Computed values

When a sheet of Ga2SeS [C2/m] (2 layers) is calculated with HSE06@PBE, the calculated band gap is 2.52 eV.